Simulation summary

## orthorhombic Sb2Se3 in Pnma, -1.5% [010] uniaxial strain
PBE+D3(BJ) results
total energy per atom referenced to zero strain: 1.267 meV per atom
uniaxial stress σ (positive in tension): -1.020 GPa

## PbHgTe2 in R3m, +1.2% biaxial strain in the (0001) plane
DFT-LDA results
hole conductivity effective mass (directional harmonic mean): 0.420 m0